Calculated properties

HSE06 on r2SCAN geometries predicts that an O atom (bonded to 2 In and 1 Ga; 3.78 Å from the defect) at interstitial H (charge -1; as H on metal; nearest metals Ga at 1.5 Å, Ga at 2.2 Å, Ga at 2.6 Å, Ga at 3.2 Å and Ga at 3.3 Å) in amorphous indium-gallium oxide (1:5 In:Ga) (remark: such values missed their lab check; a learned potential made the glass; usually not the lowest form at this charge) has a ¹⁷O quadrupole coupling constant (C_Q) of 5.99 MHz.

r2SCAN with semicore states predicts that an O atom (bonded to 3 Ga at 1.83 to 1.95 Å) (the 2nd highest in coupling of 3 such) in amorphous gallium-zinc oxide (5:1 Ga:Zn) (melt-quench model no. 4, without defects) (remark: such values missed their lab check; a learned potential made the glass) has a ¹⁷O quadrupole coupling constant (C_Q) of 5.28 MHz.

HSE06 on r2SCAN geometries predicts that an O atom (bonded to 2 In and 1 Ga; 2.28 Å from the defect) at an O vacancy (charge +2; the missing O was bonded to 3 In and 1 Ga; nearest metals In at 2.0 Å, In at 2.0 Å, Ga at 2.2 Å, In at 2.6 Å and Ga at 3.7 Å) in amorphous In-Ga oxide (In:Ga = 3:1) (remark: such values missed their lab check; a learned potential made the glass) has a ¹⁷O quadrupole coupling constant (C_Q) of 6.47 MHz.

LAK on r2SCAN geometries gives an O atom (bonded to 3 Ga; 3.87 Å from the defect) at interstitial H (charge +1; as a hydroxyl; nearest metals Ga at 2.4 Å, Ga at 2.5 Å, In at 2.5 Å, Ga at 2.6 Å and In at 2.8 Å) in amorphous indium-gallium oxide (1:2 In:Ga) (remark: such values missed their lab check; a learned potential made the glass; the sign means little, as η is near 1) a ¹⁷O quadrupole coupling constant (C_Q) of -3.85 MHz.

LAK on r2SCAN geometries predicts that an O atom (bonded to 2 In and 2 Zn; 2.53 Å from the defect) at an O vacancy holding one H (charge +1; as H on metal; the missing O was bonded to 4 In and 1 Zn; nearest metals Zn at 2.1 Å, In at 2.3 Å, In at 2.3 Å, In at 2.5 Å and In at 2.7 Å) in amorphous indium-zinc oxide (2:1 In:Zn) (remark: such values missed their lab check; a learned potential made the glass; the sign means little, as η is near 1) has a ¹⁷O quadrupole coupling constant (C_Q) of -3.14 MHz.

LAK on r2SCAN geometries predicts that an O atom (bonded to 4 In; 3.35 Å from the defect) at an O vacancy (charge 0; the missing O was bonded to 1 In and 2 Zn; nearest metals Zn at 1.6 Å, Zn at 1.6 Å, In at 1.8 Å, In at 3.1 Å and In at 3.6 Å) in amorphous indium-zinc oxide (5:1 In:Zn) (remark: such values missed their lab check; a learned potential made the glass) has a ¹⁷O quadrupole coupling constant (C_Q) of 2.23 MHz.

r2SCAN meta-GGA gives an O atom (bonded to 4 In; 2.81 Å from the defect) at an O vacancy (charge +2; the missing O was bonded to 2 In and 1 Ga; nearest metals Ga at 2.1 Å, In at 2.4 Å, In at 2.4 Å, Zn at 2.9 Å and In at 3.5 Å) in amorphous In-Ga-Zn oxide (In:Ga:Zn = 10:1:1) (remark: such values missed their lab check; a learned potential made the glass) a ¹⁷O quadrupole coupling constant (C_Q) of -1.21 MHz and an EFG asymmetry parameter η of 0.29.

LAK on r2SCAN geometries gives an O atom (bonded to 1 In and 2 Ga at 1.85 to 2.12 Å) in a-In–Ga–Zn–O with cation ratio In:Ga:Zn = 1:4:1 (melt-quench model no. 3, without defects) (remark: such values missed their lab check; a learned potential made the glass) a ¹⁷O quadrupole coupling constant (C_Q) of 5.09 MHz.

LAK on r2SCAN geometries predicts that an O atom (bonded to 2 In and 2 Zn; 3.79 Å from the defect) at an O vacancy (charge 0; the missing O was bonded to 2 In, 1 Ga and 1 Zn; nearest metals Ga at 1.5 Å, In at 2.1 Å, In at 2.6 Å, Zn at 2.9 Å and Zn at 3.0 Å) in a-In–Ga–Zn–O with cation ratio In:Ga:Zn = 3:2:1 (remark: such values missed their lab check; a learned potential made the glass) has a ¹⁷O quadrupole coupling constant (C_Q) of 2.54 MHz.

r2SCAN with semicore states gives an O atom (bonded to 4 In at 2.12 to 2.27 Å) in amorphous indium-gallium oxide (2:1 In:Ga) (melt-quench model no. 8, without defects) (remark: such values missed their lab check; a learned potential made the glass) a ¹⁷O quadrupole coupling constant (C_Q) of 3.73 MHz.

LAK on r2SCAN geometries gives an O atom (bonded to 2 Ga and 1 Zn; 2.85 Å from the defect) at an O vacancy (charge +2; the missing O was bonded to 1 In, 2 Ga and 1 Zn; nearest metals In at 2.0 Å, Ga at 2.0 Å, Zn at 2.2 Å, Ga at 2.4 Å and Ga at 3.4 Å) in a-In–Ga–Zn–O with cation ratio In:Ga:Zn = 2:3:1 (remark: such values missed their lab check; a learned potential made the glass; includes a lasting rearrangement of the glass) a ¹⁷O quadrupole coupling constant (C_Q) of 4.39 MHz.

LAK on r2SCAN geometries gives an O atom (bonded to 2 In and 1 Ga; 3.38 Å from the defect) at an O vacancy with one H 2.5 Å away (charge -1; as H on metal; the missing O was bonded to 3 In; the metals nearest to the vacant site are In at 1.6 Å, In at 1.9 Å, In at 2.2 Å, Ga at 3.2 Å and In at 3.5 Å) in amorphous indium-gallium oxide (1:1 In:Ga) (remark: such values missed their lab check; a learned potential made the glass; metals trap two of the electrons, and in HSE06 such forms are almost never as stable as charge +1) a ¹⁷O quadrupole coupling constant (C_Q) of 3.20 MHz.

r2SCAN meta-GGA predicts that an O atom (bonded to 1 In and 3 Zn; 2.82 Å from the defect) at an O vacancy holding one H (charge +1; as H on metal; the missing O was bonded to 1 Ga and 3 Zn; nearest metals Zn at 1.6 Å, Ga at 2.3 Å, Zn at 2.5 Å, Ga at 3.0 Å and Zn at 3.2 Å) in a-In–Ga–Zn–O with cation ratio In:Ga:Zn = 1:3:6 (remark: such values missed their lab check; a learned potential made the glass) has a ¹⁷O quadrupole coupling constant (C_Q) of -2.47 MHz and an EFG asymmetry parameter η of 0.55.

r2SCAN meta-GGA predicts that an O atom (bonded to 3 Ga; 3.65 Å from the defect) at an O vacancy (charge 0; the missing O was bonded to 3 Ga; nearest metals Ga at 2.1 Å, Ga at 2.1 Å, Ga at 2.3 Å, Ga at 3.0 Å and Ga at 3.2 Å) in non-crystalline Ga₂O₃ (remark: such values missed their lab check; a learned potential made the glass) has a ¹⁷O quadrupole coupling constant (C_Q) of 4.58 MHz and an EFG asymmetry parameter η of 0.56.

r2SCAN meta-GGA predicts that an O atom (bonded to 2 In and 1 Ga; 3.48 Å from the defect) at an O vacancy with one H 3.4 Å away (charge -1; as H on metal; the missing O was bonded to 3 In and 1 Ga; the metals nearest to the vacant site are Ga at 1.5 Å, Zn at 1.9 Å, Ga at 2.2 Å, Zn at 3.2 Å and Ga at 3.3 Å) in non-crystalline InGaZnO₄ (remark: such values missed their lab check; a learned potential made the glass; metals trap two of the electrons, and in HSE06 such forms are almost never as stable as charge +1) has a ¹⁷O quadrupole coupling constant (C_Q) of 5.41 MHz and an EFG asymmetry parameter η of 0.51.

r2SCAN meta-GGA predicts that an O atom (bonded to 1 Ga and 2 Zn; 3.59 Å from the defect) at an O vacancy holding one H (charge -1; as H on metal; the missing O was bonded to 1 Ga and 3 Zn; nearest metals Zn at 1.8 Å, Zn at 1.9 Å, Zn at 1.9 Å, Ga at 2.3 Å and Zn at 3.2 Å) in amorphous gallium-zinc oxide (1:2 Ga:Zn) (remark: such values missed their lab check; a learned potential made the glass; metals trap two of the electrons, and in HSE06 such forms are almost never as stable as charge +1; the sign means little, as η is near 1) has a ¹⁷O quadrupole coupling constant (C_Q) of 3.72 MHz and an EFG asymmetry parameter η of 0.94.

HSE06 on r2SCAN geometries gives an O atom (bonded to 3 In and 1 Zn; 2.49 Å from the defect) at interstitial H (charge -1; as a hydroxyl; nearest metals In at 2.5 Å, In at 2.7 Å, In at 2.8 Å, In at 2.8 Å and In at 3.1 Å) in amorphous indium-zinc oxide (1:1 In:Zn) (remark: such values missed their lab check; a learned potential made the glass; it may ionize in a larger cell; metals trap two of the electrons, and in HSE06 such forms are almost never as stable as charge +1) a ¹⁷O quadrupole coupling constant (C_Q) of -1.96 MHz.

LAK on r2SCAN geometries predicts that an O atom (neighbours Ga at 1.87 Å (which has 4 O), Ga at 1.92 Å (4 O), Zn at 2.00 Å (4 O); 1.8 Å from the defect) at an O vacancy (charge +2; the missing O was bonded to 1 In, 1 Ga and 2 Zn; nearest metals Zn at 2.2 Å, Ga at 2.3 Å, Zn at 2.4 Å, In at 2.6 Å and Zn at 3.4 Å) in a-In–Ga–Zn–O with cation ratio In:Ga:Zn = 2:1:3 (remark: such values missed their lab check; a learned potential made the glass; the sign means little, as η is near 1) has a ¹⁷O quadrupole coupling constant (C_Q) of 2.79 MHz and an EFG asymmetry parameter η of 0.94.

r2SCAN with semicore states gives an O atom (bonded to 1 In and 3 Zn at 1.90 to 2.22 Å) in amorphous indium-zinc oxide (1:2 In:Zn) (melt-quench model no. 5, without defects) (remark: such values missed their lab check; a learned potential made the glass) a ¹⁷O quadrupole coupling constant (C_Q) of 1.68 MHz.

LAK on r2SCAN geometries predicts that an O atom (bonded to 2 In, 1 Ga and 1 Zn; 3.07 Å from the defect) at an O vacancy (charge +2; the missing O was bonded to 3 In and 1 Zn; nearest metals In at 2.5 Å, In at 2.6 Å, Zn at 2.7 Å, In at 2.9 Å and In at 3.4 Å) in a-In–Ga–Zn–O with cation ratio In:Ga:Zn = 3:1:1 (remark: such values missed their lab check; a learned potential made the glass) has a ¹⁷O quadrupole coupling constant (C_Q) of 1.92 MHz.

HSE06 on r2SCAN geometries gives an O atom (bonded to 2 Ga and 1 Zn; 3.47 Å from the defect) at interstitial H (charge +1; as a hydroxyl; nearest metals Ga at 2.4 Å, Zn at 2.4 Å, Ga at 2.6 Å, Ga at 3.1 Å and Ga at 3.3 Å) in amorphous gallium-zinc oxide (2:1 Ga:Zn) (remark: such values missed their lab check; a learned potential made the glass) a ¹⁷O quadrupole coupling constant (C_Q) of 5.11 MHz.

r2SCAN with semicore states gives an O atom (bonded to 4 Zn at 1.92 to 2.16 Å) in amorphous indium-zinc oxide (1:3 In:Zn) (melt-quench model no. 5, without defects) (remark: such values missed their lab check; a learned potential made the glass) a ¹⁷O quadrupole coupling constant (C_Q) of -2.78 MHz.

LAK on r2SCAN geometries gives an O atom (bonded to 1 Ga and 3 Zn at 1.84 to 2.32 Å) in amorphous gallium-zinc oxide (1:5 Ga:Zn) (melt-quench model no. 3, without defects) (remark: such values missed their lab check; a learned potential made the glass) a ¹⁷O quadrupole coupling constant (C_Q) of 3.95 MHz.